DFT-r2SCAN gives Cr2Pt4Si in I4/mmm a calculated density of 14.46 g/cm3, a decomposition energy (negative if stable) of 118 meV per atom, a cohesive energy per atom of 5.39 eV atom⁻¹ and a DOS(EF) of 0.39 per eV per atom. DFT-r2SCAN gives Zn4SnGe4As6Te in F-43m a calculated density of 5.39 g/cm3, a decomposition energy (negative if stable) of 46 meV per atom, a cohesive energy per atom of 2.96 eV atom⁻¹ and a DOS(EF) of 0.00 per eV per atom. DFT-r2SCAN predicts that In2MoO3 in P-1 has a calculated density of 6.35 g/cm3, a decomposition energy (negative if stable) of 119 meV per atom, a cohesive energy per atom of 4.61 eV atom⁻¹ and a DOS(EF) of 0.32 per eV per atom. DFT-r2SCAN gives SrTaCu2As3 in C2/m a calculated density of 6.51 g/cm3, a decomposition energy (negative if stable) of 73 meV per atom and a cohesive energy per atom of 4.30 eV atom⁻¹. r2SCAN+U gives Cu2ZrRuO6 in Ibca a calculated density of 6.07 g/cm3 and a decomposition energy (negative if stable) of 111 meV per atom. DFT-r2SCAN predicts that Ho4Ga2AlSi2 in Cmcm has a calculated density of 7.64 g/cm3, a decomposition energy (negative if stable) of 36 meV per atom and a DOS(EF) of 0.49 per eV per atom. DFT-r2SCAN predicts that YNbF6 in P63/mmc has a calculated density of 3.14 g/cm3, a decomposition energy (negative if stable) of 159 meV per atom and a cohesive energy per atom of 5.62 eV atom⁻¹. DFT-r2SCAN gives Cr9Si7 in P312 a calculated density of 5.53 g/cm3, a cohesive energy per atom of 4.15 eV atom⁻¹ and a DOS(EF) of 0.443 per eV per atom. r2SCAN+rVV10 gives BPF6 in P1 a calculated density of 2.31 g/cm3, a decomposition energy (negative if stable) of 21 meV per atom and a cohesive energy per atom of 4.65 eV atom⁻¹. DFT-r2SCAN predicts that Hf2GeO2 in Imma (no spin) has a calculated density of 9.64 g/cm3, a cohesive energy per atom of 6.96 eV atom⁻¹ and a DOS(EF) of 0.172 per eV per atom. DFT-r2SCAN gives BaAg4O3 in P1 a calculated density of 7.53 g/cm3, a decomposition energy (negative if stable) of 25 meV per atom, a cohesive energy per atom of 3.61 eV atom⁻¹ and a DOS(EF) of 0.12 per eV per atom. DFT-r2SCAN gives YCoHfN3 in C2/m a calculated density of 8.09 g/cm3 and a cohesive energy per atom of 6.13 eV atom⁻¹.